Simulation summary

Gallium on the zinc site (site 2 of 3) in Al3La2SiZn4 (C222, #21) (1 in 12) was studied in DFT (r2SCAN), where its density of states within about 0.4 eV of the Fermi level equals 0.254 states/eV per atom.
Within r2SCAN+D3(BJ), Ti2Pt2S6TeSe (P1) is found to have a computed band gap of 0.27 eV.
Within hybrid DFT (HSE06), a neutral H interstitial in MgGa12 (Im-3) (26-atom cell) is found to have a density of states within about 0.4 eV of the Fermi level of 0.327 states/eV per atom.
A (11-20) slab of CKNO (R3m, #160) (8.3 Å film) was studied in HISS, where its computed band gap equals 6.19 eV.